Task: estimate the r2SCAN result for CrB-type MnB.
Answer: bulk modulus 252 GPa